Relaxed structures from a DFT study of Sn on Ag's site at the coherent twin boundary on (111) in Ag (Fm-3m)

They can include metastable forms, forms that only their symmetry keeps from distorting, and reference structures, such as a clean host or a free molecule. Many lattices were held, and may come from another functional. Learned potentials proposed many of the starting structures, and made any amorphous part.

A periodic cell with the fault and a point defect at one site (167 Ag and 1 Sn atoms), relaxed in r2SCAN:
168
Lattice="8.7106 -5.0291 0 0 10.0582 0 0 0 33.2291" pbc="T T T"
Ag 5.803 -3.351 2.343
Ag 1.452 -0.838 2.339
Ag 4.355 -0.836 2.343
Ag 7.258 -0.84 2.343
Ag 0 1.677 2.339
Ag 2.907 1.679 2.343
Ag 5.809 1.676 2.343
Ag 1.453 4.189 2.343
Ag 4.356 4.193 2.343
Ag 7.259 4.191 2.339
Ag 0 6.701 2.343
Ag 2.902 6.705 2.343
Ag 7.243 -4.182 4.694
Ag 2.911 -1.68 4.713
Ag 5.803 -1.673 4.716
Ag 1.468 0.847 4.694
Ag 4.36 0.84 4.716
Ag 7.258 0.833 4.716
Ag 5.8 3.349 4.713
Ag 0 3.361 4.713
Ag 2.907 3.356 4.716
Ag 1.453 5.862 4.716
Ag 4.351 5.869 4.716
Ag 0 8.364 4.694
Ag 4.353 -2.513 7.103
Ag 7.24 -2.488 7.103
Sn 0 0 7.103
Ag 2.936 0.003 7.103
Ag 5.807 0 7.103
Ag 1.471 2.541 7.103
Ag 4.358 2.516 7.103
Ag 7.245 2.485 7.103
Ag 0 5.026 7.103
Ag 2.904 5.029 7.103
Ag 5.775 5.032 7.103
Ag 1.465 7.514 7.103
Ag 7.243 -4.182 9.511
Ag 2.911 -1.68 9.492
Ag 5.803 -1.673 9.489
Ag 1.468 0.847 9.511
Ag 4.36 0.84 9.489
Ag 7.258 0.833 9.489
Ag 5.8 3.349 9.492
Ag 0 3.361 9.492
Ag 2.907 3.356 9.489
Ag 1.453 5.862 9.489
Ag 4.351 5.869 9.489
Ag 0 8.364 9.511
Ag 5.803 -3.351 11.863
Ag 1.452 -0.838 11.866
Ag 4.355 -0.836 11.862
Ag 7.258 -0.84 11.862
Ag 0 1.677 11.866
Ag 2.907 1.679 11.863
Ag 5.809 1.676 11.862
Ag 1.453 4.189 11.862
Ag 4.356 4.193 11.862
Ag 7.259 4.191 11.866
Ag 0 6.701 11.863
Ag 2.902 6.705 11.862
Ag 4.355 -2.514 14.23
Ag 7.259 -2.515 14.233
Ag 0 0 14.238
Ag 2.903 0.001 14.233
Ag 5.807 0 14.23
Ag 1.452 2.514 14.233
Ag 4.356 2.515 14.23
Ag 7.26 2.515 14.233
Ag 0 5.029 14.23
Ag 2.904 5.029 14.23
Ag 5.808 5.03 14.233
Ag 1.451 7.544 14.233
Ag 7.258 -4.191 16.605
Ag 2.904 -1.676 16.602
Ag 5.807 -1.676 16.601
Ag 1.452 0.839 16.605
Ag 4.356 0.838 16.601
Ag 7.259 0.838 16.601
Ag 0 3.353 16.602
Ag 2.904 3.353 16.601
Ag 5.807 3.353 16.602
Ag 1.452 5.867 16.601
Ag 4.355 5.867 16.601
Ag 0 8.381 16.605
Ag 5.807 -3.352 18.973
Ag 1.452 -0.838 18.973
Ag 4.355 -0.837 18.972
Ag 7.258 -0.839 18.972
Ag 0 1.677 18.973
Ag 2.904 1.677 18.973
Ag 5.808 1.676 18.972
Ag 1.453 4.19 18.972
Ag 4.355 4.192 18.972
Ag 7.258 4.191 18.973
Ag 0 6.705 18.973
Ag 2.903 6.705 18.972
Ag 4.355 -2.514 21.343
Ag 7.259 -2.515 21.343
Ag 0 0 21.344
Ag 2.903 0 21.343
Ag 5.807 0 21.343
Ag 1.452 2.514 21.343
Ag 4.356 2.515 21.343
Ag 7.259 2.515 21.343
Ag 0 5.028 21.343
Ag 2.904 5.029 21.343
Ag 5.807 5.029 21.343
Ag 1.451 7.544 21.343
Ag 7.258 -4.19 23.717
Ag 2.902 -1.676 23.717
Ag 5.808 -1.677 23.717
Ag 1.453 0.839 23.717
Ag 4.355 0.838 23.717
Ag 7.259 0.839 23.717
Ag 0 3.351 23.717
Ag 2.903 3.352 23.717
Ag 5.808 3.353 23.717
Ag 1.452 5.868 23.717
Ag 4.356 5.867 23.717
Ag 0 8.381 23.717
Ag 4.355 -2.514 26.092
Ag 7.259 -2.515 26.092
Ag 0 0 26.09
Ag 2.903 0 26.092
Ag 5.807 0 26.091
Ag 1.452 2.514 26.092
Ag 4.356 2.515 26.092
Ag 7.259 2.515 26.092
Ag 0 5.028 26.092
Ag 2.904 5.029 26.091
Ag 5.807 5.029 26.092
Ag 1.451 7.544 26.092
Ag 5.807 -3.352 28.461
Ag 1.452 -0.838 28.461
Ag 4.355 -0.837 28.462
Ag 7.258 -0.839 28.462
Ag 0 1.677 28.461
Ag 2.904 1.677 28.461
Ag 5.808 1.676 28.462
Ag 1.453 4.19 28.462
Ag 4.355 4.192 28.462
Ag 7.258 4.191 28.461
Ag 0 6.705 28.461
Ag 2.903 6.705 28.462
Ag 7.258 -4.191 30.829
Ag 2.904 -1.676 30.832
Ag 5.807 -1.676 30.834
Ag 1.452 0.839 30.829
Ag 4.356 0.838 30.834
Ag 7.259 0.838 30.834
Ag 0 3.353 30.832
Ag 2.904 3.353 30.834
Ag 5.807 3.353 30.832
Ag 1.452 5.867 30.834
Ag 4.355 5.867 30.834
Ag 0 8.381 30.829
Ag 4.355 -2.514 33.205
Ag 7.259 -2.515 33.201
Ag 0 0 33.196
Ag 2.903 0.001 33.201
Ag 5.807 0 33.205
Ag 1.452 2.514 33.201
Ag 4.356 2.515 33.205
Ag 7.26 2.515 33.201
Ag 0 5.029 33.205
Ag 2.904 5.029 33.205
Ag 5.808 5.03 33.201
Ag 1.451 7.544 33.201

A periodic cell with the fault and a point defect at one site (167 Ag and 1 Sn atoms), relaxed in r2SCAN:
168
Lattice="8.7106 -5.0291 0 0 10.0582 0 0 0 33.2291" pbc="T T T"
Ag 5.803 -3.351 2.345
Ag 8.694 -3.343 2.319
Ag 4.363 -0.842 2.338
Ag 7.255 -0.835 2.345
Ag 2.92 1.686 2.319
Ag 5.811 1.678 2.345
Ag 1.452 4.199 2.338
Ag 4.359 4.194 2.345
Ag 7.252 4.187 2.338
Ag -0.001 6.701 2.345
Ag 2.904 6.701 2.345
Ag 1.452 9.201 2.319
Ag 5.807 -1.676 4.726
Ag 8.694 -1.649 4.727
Sn 1.452 0.838 4.728
Ag 4.387 0.838 4.727
Ag 7.259 0.838 4.726
Ag 8.695 3.325 4.727
Ag 2.92 3.38 4.727
Ag 5.807 3.353 4.726
Ag 1.452 5.867 4.726
Ag 4.355 5.867 4.726
Ag 7.227 5.868 4.727
Ag 2.919 8.354 4.727
Ag 4.359 -2.517 7.112
Ag 7.251 -2.51 7.12
Ag 2.92 -0.009 7.138
Ag 5.811 -0.002 7.112
Ag 1.452 2.533 7.138
Ag 4.364 2.519 7.12
Ag 7.256 2.512 7.112
Ag 0 5.033 7.112
Ag 2.904 5.033 7.112
Ag 5.803 5.028 7.112
Ag 8.695 5.02 7.138
Ag 1.452 7.534 7.12
Ag 7.257 -4.19 9.491
Ag 5.804 -1.675 9.492
Ag 8.709 -1.675 9.491
Ag 1.452 0.838 9.495
Ag 4.358 0.839 9.491
Ag 7.259 0.838 9.49
Ag 2.906 3.354 9.491
Ag 5.81 3.354 9.492
Ag 1.452 5.864 9.492
Ag 4.355 5.867 9.49
Ag 0 8.379 9.491
Ag 2.904 8.379 9.491
Ag 5.807 -3.352 11.859
Ag 1.452 -0.838 11.861
Ag 4.354 -0.838 11.861
Ag 7.258 -0.839 11.859
Ag 0 1.676 11.861
Ag 2.904 1.676 11.861
Ag 5.807 1.677 11.859
Ag 1.452 4.19 11.861
Ag 4.356 4.191 11.859
Ag 7.26 4.191 11.861
Ag 0.001 6.705 11.859
Ag 2.903 6.705 11.859
Ag 4.355 -2.515 14.229
Ag 7.259 -2.515 14.23
Ag 0 0 14.232
Ag 2.903 0 14.232
Ag 5.807 0 14.229
Ag 1.452 2.514 14.232
Ag 4.355 2.514 14.23
Ag 7.259 2.514 14.229
Ag 0 5.029 14.229
Ag 2.904 5.029 14.229
Ag 5.807 5.029 14.229
Ag 1.452 7.544 14.23
Ag 7.259 -4.191 16.6
Ag 2.904 -1.677 16.6
Ag 5.807 -1.676 16.6
Ag 1.452 0.838 16.602
Ag 4.356 0.838 16.6
Ag 7.259 0.838 16.599
Ag 0 3.353 16.6
Ag 2.904 3.353 16.6
Ag 5.807 3.353 16.6
Ag 1.452 5.867 16.6
Ag 4.355 5.867 16.599
Ag 0 8.382 16.6
Ag 5.807 -3.353 18.97
Ag 1.452 -0.839 18.971
Ag 4.355 -0.838 18.971
Ag 7.259 -0.838 18.97
Ag 0 1.677 18.971
Ag 2.904 1.677 18.971
Ag 5.807 1.676 18.97
Ag 1.452 4.19 18.971
Ag 4.355 4.191 18.97
Ag 7.26 4.191 18.971
Ag 0 6.706 18.97
Ag 2.904 6.706 18.97
Ag 4.355 -2.514 21.34
Ag 7.259 -2.515 21.34
Ag -0.001 0 21.34
Ag 2.904 0 21.34
Ag 5.807 0.001 21.34
Ag 1.452 2.515 21.34
Ag 4.355 2.514 21.34
Ag 7.26 2.515 21.34
Ag 0 5.028 21.34
Ag 2.904 5.028 21.34
Ag 5.808 5.03 21.34
Ag 1.452 7.544 21.34
Ag 7.259 -4.191 23.715
Ag 2.903 -1.676 23.715
Ag 5.807 -1.676 23.715
Ag 1.452 0.838 23.714
Ag 4.355 0.839 23.715
Ag 7.259 0.838 23.715
Ag 0 3.352 23.715
Ag 2.904 3.352 23.715
Ag 5.807 3.353 23.715
Ag 1.452 5.867 23.715
Ag 4.355 5.867 23.715
Ag 0.001 8.382 23.715
Ag 7.259 -2.514 26.088
Ag 0 0 26.088
Ag 2.904 0 26.088
Ag 5.807 0.001 26.089
Ag 8.71 0 26.089
Ag 1.452 2.515 26.088
Ag 4.356 2.515 26.088
Ag 7.26 2.514 26.089
Ag 2.905 5.029 26.089
Ag 5.807 5.03 26.089
Ag 1.452 7.543 26.088
Ag 4.354 7.543 26.089
Ag 5.807 -3.352 28.46
Ag 8.71 -3.352 28.457
Ag 4.355 -0.838 28.458
Ag 7.258 -0.838 28.46
Ag 2.904 1.677 28.457
Ag 5.808 1.677 28.46
Ag 1.452 4.191 28.458
Ag 4.356 4.191 28.46
Ag 7.259 4.191 28.458
Ag 0 6.705 28.46
Ag 2.904 6.705 28.46
Ag 1.452 9.219 28.457
Ag 7.259 -4.19 30.828
Ag 2.903 -1.677 30.828
Ag 5.806 -1.676 30.832
Ag 1.452 0.838 30.822
Ag 4.355 0.839 30.828
Ag 7.259 0.838 30.832
Ag 0 3.352 30.828
Ag 2.904 3.352 30.828
Ag 5.808 3.353 30.832
Ag 1.452 5.866 30.832
Ag 4.355 5.867 30.832
Ag 0 8.382 30.828
Ag 7.255 -2.512 33.198
Ag 0 0 33.193
Ag 2.904 0 33.193
Ag 5.807 0.002 33.2
Ag 8.709 -0.001 33.2
Ag 1.452 2.515 33.193
Ag 4.359 2.517 33.198
Ag 7.261 2.514 33.2
Ag 2.905 5.028 33.2
Ag 5.807 5.031 33.2
Ag 1.452 7.539 33.198
Ag 4.353 7.543 33.2

A periodic cell with the fault and a point defect at one site (167 Ag and 1 Sn atoms), relaxed in r2SCAN:
168
Lattice="8.7106 -5.0291 0 0 10.0582 0 0 0 33.2291" pbc="T T T"
Ag 5.807 -3.353 2.354
Ag 8.679 -3.353 2.354
Ag 4.371 -0.866 2.354
Ag 7.259 -0.838 2.354
Sn 2.904 1.676 2.354
Ag 5.839 1.676 2.354
Ag 1.436 4.218 2.354
Ag 4.371 4.218 2.354
Ag 7.259 4.191 2.354
Ag 0 6.705 2.354
Ag 2.904 6.705 2.354
Ag 1.436 9.193 2.354
Ag 5.81 -1.679 4.734
Ag 8.703 -1.672 4.742
Ag 7.263 0.837 4.734
Ag 5.815 3.357 4.742
Ag 8.707 3.35 4.734
Ag 1.451 5.871 4.734
Ag 4.356 5.871 4.734
Ag 7.255 5.866 4.734
Ag 2.904 8.373 4.742
Ag 1.435 0.829 4.761
Ag 4.372 0.829 4.761
Ag 2.904 3.372 4.761
Ag 4.357 -2.514 7.113
Ag 7.258 -2.516 7.113
Ag 2.904 -0.001 7.119
Ag 5.811 -0.002 7.115
Ag 1.451 2.515 7.119
Ag 4.356 2.515 7.119
Ag 7.259 2.513 7.113
Ag 0.001 5.03 7.113
Ag 2.904 5.033 7.115
Ag 5.806 5.03 7.113
Ag 8.707 5.027 7.115
Ag 1.45 7.544 7.113
Ag 7.259 -4.191 9.487
Ag 2.904 -1.677 9.486
Ag 5.807 -1.676 9.487
Ag 1.451 0.838 9.489
Ag 4.356 0.838 9.489
Ag 7.259 0.838 9.487
Ag 0 3.353 9.486
Ag 2.904 3.353 9.489
Ag 5.808 3.353 9.486
Ag 1.452 5.867 9.487
Ag 4.355 5.867 9.487
Ag 0 8.382 9.487
Ag 5.807 -3.353 11.856
Ag 1.452 -0.838 11.857
Ag 4.355 -0.838 11.857
Ag 7.259 -0.838 11.857
Ag 0 1.676 11.857
Ag 2.904 1.676 11.858
Ag 5.807 1.676 11.857
Ag 1.452 4.191 11.857
Ag 4.355 4.191 11.857
Ag 7.259 4.191 11.857
Ag 0 6.705 11.856
Ag 2.904 6.706 11.857
Ag 4.356 -2.515 14.228
Ag 7.259 -2.515 14.228
Ag 0.001 0 14.228
Ag 2.904 0 14.228
Ag 5.807 0 14.228
Ag 1.452 2.514 14.228
Ag 4.355 2.514 14.228
Ag 7.259 2.514 14.228
Ag 0 5.03 14.228
Ag 2.904 5.028 14.228
Ag 5.807 5.03 14.228
Ag 1.451 7.544 14.228
Ag 7.259 -4.19 16.598
Ag 2.904 -1.675 16.598
Ag 5.807 -1.676 16.598
Ag 1.451 0.838 16.599
Ag 4.356 0.838 16.599
Ag 7.259 0.839 16.598
Ag 0.001 3.352 16.598
Ag 2.904 3.353 16.599
Ag 5.806 3.352 16.598
Ag 1.451 5.867 16.598
Ag 4.356 5.867 16.598
Ag 0 8.382 16.598
Ag 5.807 -3.353 18.969
Ag 1.452 -0.838 18.969
Ag 4.355 -0.838 18.969
Ag 7.259 -0.838 18.969
Ag 0 1.676 18.969
Ag 2.904 1.676 18.969
Ag 5.807 1.676 18.969
Ag 1.452 4.191 18.969
Ag 4.355 4.191 18.969
Ag 7.259 4.191 18.969
Ag 0 6.705 18.969
Ag 2.904 6.706 18.969
Ag 4.356 -2.514 21.339
Ag 7.259 -2.515 21.339
Ag 0.001 0 21.339
Ag 2.904 -0.001 21.339
Ag 5.806 0 21.339
Ag 1.451 2.515 21.339
Ag 4.356 2.515 21.339
Ag 7.259 2.514 21.339
Ag 0 5.029 21.339
Ag 2.904 5.028 21.339
Ag 5.807 5.029 21.339
Ag 1.452 7.544 21.339
Ag 7.259 -4.19 23.714
Ag 2.904 -1.676 23.713
Ag 5.807 -1.677 23.714
Ag 1.452 0.838 23.713
Ag 4.355 0.838 23.713
Ag 7.259 0.839 23.714
Ag 0 3.353 23.713
Ag 2.904 3.353 23.713
Ag 5.807 3.353 23.713
Ag 1.451 5.867 23.714
Ag 4.356 5.867 23.714
Ag 0.001 8.381 23.714
Ag 4.355 -2.515 26.088
Ag 7.258 -2.514 26.088
Ag 0 0 26.087
Ag 2.904 -0.001 26.085
Ag 5.807 0 26.087
Ag 1.451 2.515 26.085
Ag 4.356 2.515 26.085
Ag 7.259 2.515 26.088
Ag 0 5.029 26.088
Ag 2.904 5.029 26.087
Ag 5.808 5.029 26.088
Ag 1.452 7.543 26.088
Ag 5.807 -3.353 28.46
Ag 1.452 -0.838 28.456
Ag 4.355 -0.838 28.456
Ag 7.258 -0.838 28.46
Ag 0 1.677 28.456
Ag 2.904 1.676 28.45
Ag 5.807 1.677 28.456
Ag 1.451 4.191 28.456
Ag 4.356 4.191 28.456
Ag 7.26 4.192 28.46
Ag 0 6.705 28.46
Ag 2.904 6.704 28.46
Ag 7.259 -4.189 30.828
Ag 5.805 -1.677 30.828
Ag 8.707 -1.674 30.826
Ag 1.452 0.838 30.821
Ag 4.355 0.838 30.821
Ag 7.259 0.84 30.828
Ag 2.904 3.353 30.821
Ag 5.811 3.355 30.826
Ag 1.45 5.866 30.828
Ag 4.357 5.866 30.828
Ag 0.002 8.381 30.828
Ag 2.904 8.378 30.826
Ag 7.255 -2.513 33.202
Ag 2.904 -0.019 33.175
Ag 5.814 -0.004 33.194
Ag 8.707 0.003 33.202
Ag 1.436 2.524 33.175
Ag 4.372 2.524 33.175
Ag 7.263 2.516 33.202
Ag 2.904 5.038 33.194
Ag 5.811 5.032 33.202
Ag 8.703 5.025 33.194
Ag 1.451 7.539 33.202
Ag 4.356 7.539 33.202

A periodic cell with the fault and a point defect at one site (167 Ag and 1 Sn atoms), relaxed in r2SCAN:
168
Lattice="8.7106 -5.0291 0 0 10.0582 0 0 0 33.2291" pbc="T T T"
Ag 5.801 -3.349 2.371
Ag 1.468 -0.848 2.391
Ag 4.36 -0.84 2.363
Ag 7.258 -0.834 2.363
Ag 0 1.695 2.391
Ag 2.91 1.68 2.371
Ag 5.803 1.674 2.363
Ag 1.452 4.196 2.363
Ag 4.351 4.189 2.363
Ag 7.243 4.182 2.391
Ag 0 6.698 2.371
Ag 2.907 6.703 2.363
Ag 7.259 -4.191 4.745
Ag 2.908 -1.679 4.74
Ag 5.81 -1.676 4.736
Ag 1.452 0.838 4.745
Ag 4.354 0.835 4.736
Ag 7.257 0.84 4.736
Ag 5.802 3.35 4.74
Ag 0 3.358 4.74
Ag 2.901 3.354 4.736
Ag 1.454 5.869 4.736
Ag 4.356 5.864 4.736
Ag 0 8.382 4.745
Ag 4.356 -2.515 7.109
Ag 7.259 -2.515 7.113
Ag 0 0 7.121
Ag 2.903 0 7.113
Ag 5.807 0 7.109
Ag 1.452 2.515 7.113
Ag 4.354 2.514 7.109
Ag 7.259 2.515 7.113
Ag 0 5.03 7.109
Ag 2.904 5.029 7.109
Ag 5.807 5.029 7.113
Ag 1.452 7.544 7.113
Ag 7.258 -4.19 9.489
Ag 2.903 -1.676 9.485
Ag 5.807 -1.676 9.484
Ag 1.453 0.839 9.489
Ag 4.356 0.838 9.484
Ag 7.259 0.837 9.484
Ag 0 3.353 9.485
Ag 2.904 3.353 9.484
Ag 5.807 3.353 9.485
Ag 1.452 5.866 9.484
Ag 4.354 5.867 9.484
Ag 0 8.381 9.489
Ag 5.807 -3.352 11.856
Ag 1.452 -0.838 11.856
Ag 4.355 -0.837 11.855
Ag 7.258 -0.839 11.855
Ag 0 1.677 11.856
Ag 2.904 1.677 11.856
Ag 5.808 1.676 11.855
Ag 1.453 4.19 11.855
Ag 4.356 4.192 11.855
Ag 7.258 4.191 11.856
Ag 0 6.705 11.856
Ag 2.902 6.705 11.855
Ag 4.355 -2.514 14.225
Ag 7.259 -2.515 14.226
Ag 0 0 14.226
Ag 2.903 0 14.226
Ag 5.807 0 14.226
Ag 1.452 2.514 14.226
Ag 4.356 2.515 14.225
Ag 7.259 2.515 14.226
Ag 0 5.029 14.225
Ag 2.904 5.029 14.226
Ag 5.808 5.029 14.226
Ag 1.451 7.544 14.226
Ag 7.258 -4.191 16.596
Ag 2.903 -1.676 16.595
Ag 5.808 -1.677 16.595
Ag 1.452 0.839 16.596
Ag 4.355 0.838 16.595
Ag 7.259 0.839 16.595
Ag 0 3.352 16.595
Ag 2.903 3.353 16.595
Ag 5.808 3.353 16.595
Ag 1.452 5.868 16.595
Ag 4.356 5.867 16.595
Ag 0 8.381 16.596
Ag 5.808 -3.353 18.966
Ag 1.452 -0.838 18.966
Ag 4.356 -0.838 18.966
Ag 7.259 -0.838 18.966
Ag 0 1.677 18.966
Ag 2.902 1.676 18.966
Ag 5.807 1.676 18.966
Ag 1.452 4.191 18.966
Ag 4.355 4.191 18.966
Ag 7.258 4.191 18.966
Ag 0 6.707 18.966
Ag 2.903 6.705 18.966
Ag 4.356 -2.515 21.336
Ag 7.259 -2.514 21.336
Ag 0 0 21.334
Ag 2.904 0 21.336
Ag 5.807 0 21.337
Ag 1.452 2.515 21.336
Ag 4.355 2.514 21.336
Ag 7.258 2.514 21.336
Ag 0 5.03 21.336
Ag 2.904 5.029 21.337
Ag 5.806 5.029 21.336
Ag 1.452 7.543 21.336
Ag 7.258 -4.19 23.707
Ag 2.903 -1.676 23.71
Ag 5.807 -1.676 23.712
Ag 1.453 0.839 23.707
Ag 4.356 0.838 23.712
Ag 7.259 0.838 23.712
Ag 0 3.353 23.71
Ag 2.904 3.353 23.712
Ag 5.807 3.353 23.71
Ag 1.452 5.867 23.712
Ag 4.355 5.867 23.712
Ag 0 8.381 23.707
Ag 4.353 -2.513 26.087
Ag 7.258 -2.515 26.083
Ag 0 0 26.075
Ag 2.904 0.001 26.083
Ag 5.807 0 26.087
Ag 1.452 2.514 26.083
Ag 4.357 2.516 26.087
Ag 7.26 2.514 26.083
Ag 0 5.027 26.087
Ag 2.904 5.029 26.087
Ag 5.807 5.03 26.083
Ag 1.451 7.543 26.083
Ag 1.452 -0.838 28.447
Ag 0 1.676 28.447
Ag 7.259 4.191 28.447
Ag 5.802 -3.35 28.452
Ag 4.354 -0.835 28.456
Ag 7.257 -0.84 28.456
Ag 2.908 1.679 28.452
Ag 5.81 1.676 28.456
Ag 1.454 4.189 28.456
Ag 4.356 4.194 28.456
Ag 0 6.7 28.452
Ag 2.901 6.705 28.456
Ag 7.243 -4.182 30.802
Ag 2.91 -1.68 30.822
Ag 5.803 -1.674 30.83
Ag 1.468 0.848 30.802
Ag 4.36 0.84 30.83
Ag 7.259 0.833 30.83
Ag 5.801 3.349 30.822
Ag 0 3.36 30.822
Ag 2.907 3.355 30.83
Ag 1.452 5.863 30.83
Ag 4.351 5.869 30.83
Ag 0 8.363 30.802
Ag 4.355 -2.515 33.211
Ag 7.243 -2.488 33.211
Sn 0 0 33.211
Ag 2.935 0 33.211
Ag 5.807 0 33.211
Ag 1.467 2.542 33.211
Ag 4.355 2.515 33.211
Ag 7.243 2.488 33.211
Ag 0 5.029 33.211
Ag 2.904 5.029 33.211
Ag 5.776 5.029 33.211
Ag 1.467 7.517 33.211
